DFT results

At the HSE06 level, Zn₇MgS₈ (I4̄2m, #121) shows a calculated band gap of 3.50 eV.